Simulation summary

Within ωB97X-D3(BJ), gaseous CH2ClCH2Cl⁻ (doublet, in loosely held pieces, anion of: 1,2-dichloroethane) is found to have a shortest C-Cl distance of 1.904 Å, a shortest C-H distance of 1.084 Å and a C-C distance of 1.451 Å. Within RPBE-D3//r2SCAN+rVV10, AlMe2(OiPr) adsorbed on bare bixbyite In2O3(111) (coverage 0.56 per nm², reacted: split into AlC4H10O (on In and O) and CH3 (on O), 1 Al-C bond opened) (remark: not checked against measurements; electrons probably enter the slab's conduction band, so it's sensitive to the cell and method; counts from the monomer, though the vapour can be largely dimers; other products may be lower) is found to have a reactive adsorption energy from the gas (negative if exothermic) of -2.98 eV.